{"compound": "rutile (titanium(IV) oxide)", "system": "Ru at the Ti position, net spin 3 μB at charge +1 and 2 μB at charge 0, in a metastable form at charge +1", "method": "r2SCAN", "remark": "depends on the cell's size; this method missed its lab check", "transition level above valence band (+1/0) [eV]": 1.15, "transition level below conduction band (+1/0) [eV]": 1.07}
{"compound": "magnesium aluminium oxide spinel", "space_group": "Fd-3m, #227", "system": "Nb at the Al position", "method": "r²SCAN with HSE06 band edges", "remark": "less sure for a partly filled d or f shell; the host's gap may be too narrow", "transition level above valence band (+2/+1) [eV]": 3.44, "transition level below conduction band (+2/+1) [eV]": 3.74, "transition level above valence band (+1/0) [eV]": 4.60, "transition level below conduction band (+1/0) [eV]": 2.58, "transition level above valence band (0/-1) [eV]": 5.75, "transition level below conduction band (0/-1) [eV]": 1.43}